crystal; system; method; remark; result
m-HfO2(-111) (clean); "reaction SiCl3* → SiCl2* + Cl* (further dissociation; following Si2Cl6 → SiCl3* + SiCl3*; the grafted Si is bonded to one O of the surface; SiCl3 = trichlorosilyl), 1.31 nm² supercell"; r²SCAN+rVV10; not checked against measurements; "activation energy barrier (Ea) 0.80 eV; reverse barrier height Eb,rev 0.86 eV"
β-Si3N4(0001) with 6.0 NH2 and 6.0 NH per nm²; reaction N-H* + SiMe4 → N-SiMe3* + CH4 (first ligand exchange), 1.50 nm² cell; RPBE//r²SCAN+rVV10; r2SCAN+rVV10 missed its lab check on barriers; "activation energy from the adsorbed state 3.01 eV; ΔETS (vs. separated reactants) 3.19 eV; reverse activation energy relative to the adsorbed products 3.37 eV; overall Ea (max. rise from any state to a later state, incl. desorption) 3.19 eV"
OH/H-terminated Si0.5Ge0.5(100), OH on the dimer Si and H on the dimer Ge, alternating sides along the row; reaction O-H* + AlMe3 → O-AlMe2* + CH4 (first ligand exchange), 1.22 nm² supercell; HSE06-D3(BJ)//r²SCAN+rVV10; "r2SCAN+rVV10 missed its lab check on barriers; one random arrangement of the alloy"; "activation energy from the adsorbed state 0.63 eV; energy of the transition state above the separated reactants -0.83 eV; reverse activation energy from the adsorbed products 1.49 eV"
α-cristobalite SiO2(101) with 4.9 F per nm²; ligand transfer F* + HBr → Br* + HF, which hands Br to a top Si atom (originally bonded to 3 O and 1 F), 1.63 nm² cell; rev-vdW-DF2//r²SCAN+rVV10; r2SCAN+rVV10 missed its lab check on barriers; "activation energy from the adsorbed state 1.71 eV; ΔETS (relative to the separated reactants) 1.53 eV; reverse activation energy from the adsorbed products 1.13 eV; overall activation barrier including product desorption (maximum energy increase from any state to a subsequent one) 1.71 eV"
2×1 dimer-reconstructed diamond(100) surface, one H per dimer atom; etch step (*C)2(*CH)CH + Br(g) → (*C)2(*CH)C• + HBr(g) (Br• taking H), 1.01 nm² supercell; HSE06-D3(BJ)//r²SCAN+rVV10; "this method missed its lab check on barriers; no saddle was found; semilocal DFT tends to lower or remove radicals' barriers; the gas has taken charge in one state, which semilocal DFT tends to put too low"; activation energy from the adsorbed state 1.23 eV
α-AlF3(01-12) at its sixfold site; ligand transfer F* + AlH(CH3)2 → H* + AlF(CH3)2, which hands H to a top Al atom (originally bonded to 6 F), 1.92 nm² cell; RPBE//r²SCAN+rVV10; "r2SCAN+rVV10 missed its lab check on barriers; a higher saddle may lie on the way; a lower path may exist"; "transition-state energy relative to the initial state of the path 0.97 eV; ΔETS (relative to the separated reactants) 0.29 eV; reverse activation energy from the adsorbed products 2.04 eV; overall activation barrier including product desorption (maximum energy increase from any state to a subsequent one) 1.64 eV"
fluorinated anatase TiO2(001) with 4.7 terminal F per nm²; etch step *TiF + HF(g) → *TiF-F + H (on 1 O) (HF splitting its H-F bond), 1.28 nm² supercell; rev-vdW-DF2//r²SCAN+rVV10; "not checked against measurements; a higher saddle may lie on the way; the saddle covers only a later part of the step"; "activation energy from the adsorbed state 0.31 eV; ΔETS (relative to the separated reactants) -0.15 eV; overall energy barrier (largest energy rise from any state to any later state) 0.31 eV"
fluorinated wurtzite ZnO (10-10) surface with an F coverage of 11.9 nm⁻²; ligand transfer F* + TiBr4 → Br* + TiFBr3, which hands Br to a top Zn atom (originally bonded to 4 F and 1 O), 1.34 nm² supercell; r²SCAN+rVV10; "this method missed its lab check on barriers; a higher saddle may lie on the way; a ligand has nearly transferred in the adsorbed state; a lower path may exist; the barrier may be largely the molecule's release from another site; the surface is metastable, as it has a lower form"; "activation energy from the adsorbed state 1.01 eV; overall activation barrier including product desorption (maximum energy increase from any state to a subsequent one) 1.01 eV"